Simulation summary

As1 S1 Th1(101) slab (P4/nmm, no. 129), d$_{slab}$ = 7.2 Å
functional: SG4
work function φ: 4.16 eV

Au4 In1(100) slab (I4/m, no. 87), d$_{slab}$ = 13.2 Å
functional: PBEsol
work function φ: 4.77 eV

Ru2 Si1, thin film exposing the (010) face, thickness of about 8 Å, with substitution of the outermost Ru by Pd
functional: r2SCAN
work function φ: 4.69 eV

Ir2CoNi (I-4m2), (100) surface, 3.6 Å film
functional: HSE06
work function φ: 5.05 eV

ZrTa3Al2C2 (P3m1), (11-20) surface, 6.2 Å film
functional: r2SCAN+SOC
work function φ: 3.52 eV

CaMgCu (P-62m), (10-10) surface, 19.5 Å film
functional: r2SCAN+D3(BJ)-ATM
work function φ: 2.80 eV

RuAl8, (100) film, about 13 Å thick ({110} on the underlying cubic axes)
functional: N12
work function φ: 3.68 eV

Al1 Mo1 Ti1 W1(110) slab (F$\bar{4}$3m, no. 216), d$_{slab}$ = 6.6 Å
functional: r2SCAN
work function φ: 4.55 eV